Simulation summary

rhombohedral Y2Ir3Rh in R-3m, No. 166, gold incorporated on the rhodium sublattice, 1 in 4
functional: DFT (PBEsol)
density of states within about 0.4 eV of the Fermi energy: 0.720 states/eV per atom

delafossite CuAlO2 in R-3m, No. 166, arsenic incorporated on the aluminum sublattice, 1 in 7
functional: r2SCAN meta-GGA
ΔE_sub: 7.56 eV

(11-20) hexagonal InBi surface in P6_3mc, No. 186, 9.5 Å film
functional: DFT (PBEsol)
E_surf: 0.28 J/m2

orthorhombic GeSi8C in Imm2, No. 44, phosphorus incorporated on the silicon sublattice (site 5 of 8), 1 in 40
functional: DFT (PBEsol)
ΔE_sub: -0.17 eV

(010) monoclinic AgTl2CrCl6 surface in C2/m, No. 12, 13.8 Å film
functional: r2SCAN meta-GGA
maximum spin magnetic moment on a single atom: 2.932 μ_B

orthorhombic ordered In0.75Al0.25As in Amm2, No. 38, neutral arsenic vacancy (next to 2 Al and 2 In), 32-atom cell
functional: r2SCAN meta-GGA
total magnetization of the cell: 1 μ_B
maximum spin magnetic moment on a single atom: 0.120 μ_B

(010) monoclinic B3NPAs surface in Cm, No. 8, 5.9 Å film
functional: r2SCAN meta-GGA
E_surf: 0.14 J/m2

Nb5Se4 in I4/m, Ru substituting for Nb (7-fold site), 1 in 15
functional: r2SCAN meta-GGA
ΔE_sub: 1.54 eV

Co2AlSi in P4/mmm, (110) surface, 15.2 Å film
functional: DFT (PBEsol)
work function: 4.96 eV

CrCl3, ultrathin sheet
functional: r2SCAN meta-GGA
magnetic moment per atom: 0.75 μB per atom

WMo3 in Pm-3n, neutral W-on-Mo antisite, 32-atom cell
functional: r2SCAN+SOC
density of states within about 0.4 eV of the Fermi energy: 0.535 states/eV per atom

hexagonal CaInGe in P6_3/mmc, No. 194
functional: SevenNet-l3i5 (machine-learned potential)
E_f: -0.42 eV per atom